DFT results

According to r²SCAN, Au₂C₂Ti₃ (R3̄m) has a mass per unit volume of 9.91 g cm⁻³, a cohesive energy Ec of 5.93 eV/atom and a D(EF) of 0.515 per eV per atom.
At the r²SCAN level, C₂HfNb (P4/mmm) shows a compression modulus of 279 GPa.
According to r²SCAN, Hf₂N₁₁ScTi₆ (Cm) (anion: N) has a hydrolysis energy (forming NH₃) of -1.60 eV per H₂O.
At the r²SCAN level, MgZn2Ge6As8 (P4332) shows a net magnetic moment μ of 0.00 μB/atom.